DFT results

Calculations on SnGeTiO6 (space group P312, trigonal) with MACE-MPA-0+D3(BJ) (machine-learned potential) yield an elastic constant C44 of 113.7 GPa, a Poisson's ratio (Hill average) of 0.275, a longitudinal speed of sound in a polycrystal of 7.541 km/s, a transverse speed of sound in a polycrystal of 4.200 km/s and an elastic Debye temperature of 632.9 K.
With HSE06+D3(BJ), we obtain for IrTeBr (space group P3m1) (on the lattice of IrTeCl) a computed band gap of 1.38 eV.
With PBEsol0, we obtain for elemental fluorine (space group P21/c, monoclinic) a computed smallest direct gap of 6.460 eV.
Calculations on HfZn (space group P4/nmm, tetragonal) with PBEsol yield a lowest optical phonon at the zone centre (negative if imaginary) of 97.26 cm⁻¹.
With MN15-L, we obtain for Hg3Cd5S5Se3 (space group P3m1, trigonal) a computed band gap of 0.39 eV.
With PET-MAD-S 1.6 (machine-learned potential), we obtain for Zn2Sn2As3Sb (space group C2) a lowest optical phonon at the zone centre (negative if imaginary) of 66.01 cm⁻¹.
Calculations on Mg4O3S (space group I-42m, tetragonal) (at 12 GPa) with PBEsol yield a static permittivity of 9.3.
Calculations on K2HOCl (space group P21/m) (-1% uniaxial strain along [001]) with PBEsol yield an energy relative to the unstrained cell of 0.202 meV/atom and a uniaxial stress, positive in tension of -0.315 GPa.
With HSE12s, we obtain for Z-phase NbCrN (remark: without LO-TO splitting) a top optical phonon of 606 cm-1.
Calculations on BaLaZr2O5 (space group P4/mmm) (on the lattice of BaLaTi2O5) with PBEsol yield a density of states within about 0.2 eV of the Fermi level of 0.205 states/eV per atom.
Calculations on SrGaN (space group P4/nmm, tetragonal) with vdW-DF3-opt2 yield a volume of 18.5 Å³/atom.
Calculations on Hf3PtSe8 (space group P-3m1, trigonal) with HSE06+D3(BJ) yield a lowest optical phonon at the zone centre (negative if imaginary) of 20.25 cm⁻¹.